First-principles data

| crystal | system | method | remark | shortest bond from adsorbate Sc to surface Sc [Å] | shortest adsorbate-to-substrate N–Sc bond distance [Å] | shortest adsorbate-to-substrate C–Sc bond distance [Å] | shortest adsorbate-to-substrate H–Sc bond distance [Å] | d_max(Sc-C) within the adsorbate [Å] | r(Sc–H) within the adsorbate [Å] |
|---|---|---|---|---|---|---|---|---|---|
| Sc(Me-amd)3 adsorbed on Al/Sc-terminated Al3Sc(111) precovered with 10.3 Sc per nm² | 2.03 nm² cell, Me-amd: N,N'-dimethylacetamidinate | rev-vdW-DF2 | the surface itself rearranges | 2.85 | 2.11 | 2.30 | 2.16 | 2.72 | 2.26 |